Simulation summary

compound  symmetry  functional  remark  mixing enthalpy with respect to P4/nmm SrMnSn and P4/nmm SrMnGe [meV per atom]
strontium manganese tin germanide (Sr2Mn2SnGe)  Imma  PET-OMat-S (machine-learned potential)  not the ground state; doubtful: the cell and its end members may not have kept one structure  26.53